Computed values

tetragonal Au2Ge2Y (space group No. 139) (P = 6 GPa) was studied in HSEsol, where its D(E) averaged from about 0.2 eV below to about 0.2 eV above E_F equals 0.165 states/eV per atom. AlB3PAs3 (space group Pm) was studied in DFT-PBEsol, where its D(E) averaged from about 0.2 eV below to about 0.2 eV above E_F equals 0.059 states/eV per atom, its shear modulus (VRH average) equals 81.19 GPa, its isotropic Young's modulus in the Voigt–Reuss–Hill (VRH) scheme equals 197.7 GPa, its VRH Poisson's ratio equals 0.217, its H_V (empirical estimate) equals 12.26 GPa and its longitudinal sound velocity v_l (polycrystalline) equals 7.216 km s⁻¹. Sr4ZnAl (space group P4/mmm) was studied in SCAN+rVV10 (remark: doubtful), where its D(E) averaged from about 0.2 eV below to about 0.2 eV above E_F equals 0.742 states/eV per atom. Within DFT-HSE06, cubic AgCuMgZr (space group No. 216) is found to have a D(E) averaged from about 0.2 eV below to about 0.2 eV above E_F of 0.378 states/eV per atom, a mean Fermi velocity ⟨v_F⟩ of 5.406 10⁵ m/s, a shear modulus (VRH average) of 42.47 GPa, an isotropic Young's modulus in the Voigt–Reuss–Hill (VRH) scheme of 111.3 GPa, an elastic stiffness c11 of 133.2 GPa and an elastic stiffness c12 of 80.47 GPa. Within DFT-r2SCAN, tetragonal NbSnZr (space group No. 139) is found to have a D(E) averaged from about 0.2 eV below to about 0.2 eV above E_F of 0.522 states/eV per atom. Within PBEsol+SOC, WCo2Cu (space group I4/mmm) (on the lattice of WRh2Cu) is found to have a D(E) averaged from about 0.2 eV below to about 0.2 eV above E_F of 0.731 states/eV per atom and a largest local spin magnetic moment μ_spin of 0.000 μB. Within DFT-PBEsol, tetragonal Cu3TaZn2 (space group No. 123) is found to have a D(E) averaged from about 0.2 eV below to about 0.2 eV above E_F of 0.404 states/eV per atom, a Drude plasma energy ħω_p averaged over directions of 6.428 eV, a Drude plasma frequency for light polarized in the basal plane of 7.214 eV, a free-carrier plasma energy in the c direction of 4.457 eV, a directionally averaged resistivity–mean free path product of 9.117 10⁻¹⁶ Ω m² and a (ρλ)_ab of 7.138 10⁻¹⁶ Ω m². In5NAs3Sb (space group R3m) (at 0.5 GPa) was studied in DFT-HSE06, where its D(E) averaged from about 0.2 eV below to about 0.2 eV above E_F equals 0.072 states/eV per atom.